Simulation summary

At the HSE06 level, V_Ga near the HfO2/GaAs(110) interface (in GaAs, 5.0 Å off interface 2, lower face (110) of GaAs against HfO2, bonded to 4 As) (remark: one site in one model; this method missed its lab check) shows a Fermi contact coupling of 75As at the atom carrying the most spin, charge state -2 of 288.8 MHz.

According to HSE06, As substituting for the Si of a Si dangling bond with three N back-bonds near the interface of Si3N4 on the polar faces of GaN (amorphous Si3N4 on GaN(000-1) (N face), interface no. 2, 5.1 Å from the interface into the Si3N4) (remark: one site in one model; this method missed its lab check) has a Fermi contact coupling of 75As at the atom carrying the most spin, charge state -1 of -10.5 MHz.

At the HSE06 level, a complex of added H and an As dangling bond (back bonds to two Ga and one In) in the vicinity of the Al2O3–In0.5Ga0.5As(110) interface (0.6 Å from interface 1 into the In0.5Ga0.5As, whose upper (110) face abuts Al2O3) (remark: one site in one model; this method missed its lab check) shows a Fermi contact coupling of 75As at the atom carrying the most spin, charge state +1 of 26.6 MHz.

According to HSE06, As substituting for the Si of a Si dangling bond with three N back-bonds near the interface of Si3N4 on the polar faces of Al0.25Ga0.75N (amorphous Si3N4 on Al0.25Ga0.75N(000-1) (N face), interface no. 2, 1.0 Å from the interface into the Si3N4) (remark: one site in one model; this method missed its lab check) has a Fermi contact coupling of 75As at the atom carrying the most spin, charge state -1 of -9.3 MHz.